Calculations on the MoB/c-BN(110) interface with DFT (r2SCAN) yield an areal energy density of the interface of 4.10 J m⁻². With DFT (r2SCAN), we obtain for the PdSb2/4H-SiC(000-1) interface an areal energy density of the interface of 1.76 J m⁻². With DFT (r2SCAN), we obtain for the TiN/GaP(100) interface an areal energy density of the interface of 1.89 J m⁻². Calculations on the CaSi/Ge(111) interface with DFT (r2SCAN) yield an areal energy density of the interface of 0.23 J m⁻². Calculations on the VNi2Ga/AlGaN2(0001) interface with DFT (r2SCAN) yield an areal energy density of the interface of 1.77 J m⁻². With DFT (r2SCAN), we obtain for the C49-TiSi2/ZnS(001) interface an areal energy density of the interface of -0.25 J m⁻². With DFT (r2SCAN), we obtain for the TiH2/3C-SiC(100) interface an areal energy density of the interface of 2.03 J m⁻². With DFT (r2SCAN), we obtain for the HfW2/GaN(0001) interface an areal energy density of the interface of -1.04 J m⁻². With DFT (r2SCAN), we obtain for the NiP/3C-SiC(100) interface an areal energy density of the interface of 1.57 J m⁻². Calculations on the LaSi2/AlN(000-1) interface with DFT (r2SCAN) yield an areal energy density of the interface of 1.60 J m⁻². With DFT (r2SCAN), we obtain for RhSn on ZnS(110) an areal energy density of the interface of 1.29 J m⁻². With DFT (r2SCAN), we obtain for Hf2Si on 3C-SiC(110) an areal energy density of the interface of 2.20 J m⁻².